La3Co7Ni2 in No. 166 by r²SCAN -> C11 173 GPa, C12 103 GPa, C13 58.5 GPa, C33 161 GPa, C44 24.3 GPa, C14 0.7 GPa
TaTe3 in No. 11 by r2SCAN+rVV10 -> C46 1.0 GPa